Q: What does HSE give for the complex formed by a Sc-for-Hf substitution and the O vacancy in ferroelectric orthorhombic HfO2 (charge-state-specific ground-state geometry) (remark: not checked against measurements)?
A: The charge-state transition level (+/0) referenced to the VBM is 4.09 eV, the rate of change with pressure of E_T − E_V for the (+1/0) level is -7 meV/GPa and the pressure coefficient of the energy separation from the (+1/0) level up to the CBM is 15 meV/GPa.

Task: estimate the RPBE on r2SCAN geometries result for one impact of a neutral 50 eV Ar atom on bare W(110) (incident at 55° from the normal, on a line that passes 1.28 Å from W at the top and 1.59 Å from W at the top, slab at 0 K, at the moment of the greatest force on the projectile) (remark: not checked against measurements; one trajectory, not a mean).
Answer: potential energy relative to the slab at rest and the projectile at infinity 14.44 eV

Q: What does HSE give for a Re-for-Y substitution in monoclinic Al3N4Y (No. 8) (atomically ordered alloy)?
A: The distance between Re and its nearest neighbor N in the +4 charge state is 1.79 Å, the off-center distance of the Re dopant, charge state +4 is 0.04 Å, the distance between Re and its nearest neighbor N in the +3 charge state is 1.83 Å, the off-center distance of the Re dopant, charge state +3 is 0.03 Å, the distance between Re and its nearest neighbor N in the +2 charge state is 1.90 Å and the off-center distance of the Re dopant, charge state +2 is 0.12 Å.

Task: estimate the r2SCAN+rVV10 result for a NH-decorated O vacancy near the interface of amorphous HfO2 on a WSe2 monolayer (2.0 Å deep in a-HfO2, measured from interface 1) (remark: one site in one model; this method missed its lab check).
Answer: N–H separation at charge state 0 1.027 Å, harmonic N-H stretch wavenumber, charge state 0 3358 cm^-1, anharmonic N-H stretch LVM frequency, charge state 0 3191 cm^-1, harmonic N–D stretching frequency, charge state 0 2454 cm^-1 and anharmonic N-D stretch wavenumber at charge state 0 2364 cm^-1

Task: estimate the HSE06-D3(BJ)//r2SCAN+rVV10 result for the etch step (*Si)SiHF2 + H(g) → *Si• + SiH2F2(g) (H• breaking the last Si-Si back bond) on Si(111), with one H on each top Si atom (1.15 nm² cell) (remark: this method missed its lab check on barriers; no saddle was found; semilocal DFT tends to lower or remove radicals' barriers).
Answer: E_a,overall (largest rise from any state to a later one, incl. desorption) 0.29 eV

Task: estimate the result of a mean-field microkinetic model on rev-vdW-DF2 (worse than guessing on published processes) for thermal ALD of Ni on Ni(111) from NiCp2, then O3, then H2 (doses: 10 Pa for 2 s then 100 Pa for 10 s then 100 Pa for 10 s, with 5 s purges) (remark: this model missed its lab check; may miss an oxide, with no Hubbard U; the model has no sink for the precursor's carbon, so any that stays limits growth; self-limited growth, with solid C favoured).
Answer: net growth per cycle (GPC) of Ni at 200 °C 0.86 atoms/nm²

Q: What does RPBE//rev-vdW-DF2 give for IrCl adsorbed on Si-terminated IrSi(011) (axes b < a < c) precovered with 2.5 Cl per nm² (1.57 nm² cell) (remark: the same calculation in rev-vdW-DF2 missed its lab check on clean surfaces)?
A: The formation energy with Ir(s), HCl(g) and H2(g) as reference states is 0.03 eV and the ΔΔE_ads vs. clean surface (positive = weaker binding) is 0.03 eV.

Task: estimate the HISS result for the complex formed by a Si-on-C antisite defect and the O interstitial in 4H-CSi (C k-site, spin moment 0 μB at q = +2, 1 μB at q = +1, not the ground-state structure at q = +2 but a metastable one) (remark: one charge is never the lowest (negative U)).
Answer: mass-weighted structural difference ΔQ = (Σ m_i ΔR_i²)^½ between charge states +2 and +1 3.71 amu^½ Å and maximum atomic displacement between charge states +2 and +1 0.46 Å

Task: estimate the ωB97M-V/C-PCM//B3LYP-D4 with no outer waters and a literature proton hydration energy result for the aqueous half-reaction [TiOCl(H2O)4]⁺ + e⁻ ⇌ [TiCl(OH)2(H2O)3] (remark: the same calculation in ωB97M-V/SMD missed its lab check).
Answer: E°_red (vs. SHE) 0.23 V

Q: What does r²SCAN give for cubic AlNi (No. 221) (fully relaxed (001)[100] shear deformation)?
A: The strain normal to the shear plane at 1.4% shear strain is 0.0 %, the strain normal to the shear plane at 3.5% shear strain is 0.1 %, the strain normal to the shear plane at 7% shear strain is 0.6 %, the strain normal to the shear plane at 10.5% shear strain is 1.3 %, the strain normal to the shear plane at 14% shear strain is 2.5 % and the strain normal to the shear plane at 17.5% shear strain is 4.2 %.

Task: estimate the r2SCAN on HSE06 geometries result for the complex formed by a Mg-for-Ti substitution and a Mg-for-Ti substitution in rutile O2Ti (charge -1, spin 1/2, about C1 symmetry, nucleus: O with 1 O at 1.32 Å, 2 Mg at 2.03 to 2.25 Å and 1 Ti at 2.56 Å, 1.32 Å from the atom with the most spin) (remark: this charge is never the stable one; in a test radical the isotropic part was over 25% off the all-electron value).
Answer: ¹⁷O Fermi contact term -60.0 MHz and ¹⁷O anisotropic HFCC A_aniso (A∥ = A_iso + 2A_aniso) -76.1 MHz

Task: estimate the optB86b-vdW on r2SCAN geometries result for a Mg-for-Al substitution in hexagonal AlCTi2 (No. 194) (remark: not checked against measurements).
Answer: defect formation energy of dissolved Mg, chemical potentials fixed by bulk Mg and bulk Al 1.24 eV